| Compound | Case | Functional | Remark | Core-level O 1s binding-energy shift (relative to its element's mean in the defect-free film) [eV] |
|---|---|---|---|---|
| a-InGaZnO4 at a low density of 5.24 g/cm³ | O atom (neighbours Zn at 1.96 Å (which has 4 O), Zn at 1.98 Å (4 O), In at 2.19 Å (6 O), In at 2.22 Å (4 O); 2.51 Å from the defect) at an O vacancy (charge 0; the missing O was bonded to 2 In and 1 Zn; nearest metals In at 1.6 Å, In at 1.7 Å, Zn at 2.2 Å, Ga at 3.2 Å and Zn at 3.3 Å) | HSE06 ΔSCF on r²SCAN geometries | not checked against measurements; a learned potential made the glass | -0.24 |